Simulation summary

We ran SCAN+rVV10 on CHf<sub>3</sub>N<sub>2</sub>Ti<sub>6</sub> in C2/m and found that its formation energy per atom is -0.96 eV atom⁻¹. When Cd<sub>4</sub>MgSe<sub>6</sub>Zn in P3m1 is calculated with r²SCAN, the formation energy per atom is -0.88 eV atom⁻¹. We ran GGA-PBEsol on Hf<sub>2</sub>Ru in I4/mmm and found that its formation energy per atom is -0.45 eV atom⁻¹. We ran GGA-PBEsol on MgS<sub>2</sub>Zn in R-3m and found that its formation energy per atom is -0.86 eV atom⁻¹. When Bi<sub>3</sub>SbTe<sub>6</sub> in Cm is calculated with rVV10, the formation energy per atom is -0.18 eV atom⁻¹. We ran LDA+SOC on CsPbRbS<sub>4</sub>Th in P2/m (remark: doubtful: it includes the strain energy of another functional's geometry) and found that its formation energy per atom is -1.47 eV atom⁻¹. When Cd<sub>5</sub>SSe<sub>2</sub>Te<sub>2</sub> in R3m is calculated with r²SCAN, the formation energy per atom is -0.54 eV atom⁻¹. When GaNiPdZr in F-43m is calculated with r²SCAN+rVV10, the formation energy per atom is -0.62 eV atom⁻¹. We ran rVV10 on HfZrSe2Te2 in P2/m and found that its formation energy per atom is -1.04 eV atom⁻¹. We ran DFT-LDA on Cd<sub>4</sub>MgS<sub>3</sub>Te<sub>2</sub> in R3m and found that its formation energy per atom is -0.59 eV atom⁻¹. When CdGeIn<sub>2</sub>O<sub>6</sub> in R-3 is calculated with HSE (remark: doubtful: it includes the strain energy of another functional's geometry), the formation energy per atom is -1.46 eV atom⁻¹. When YHfGe in P4/nmm is calculated with r²SCAN+SOC, the formation energy per atom is -0.76 eV atom⁻¹.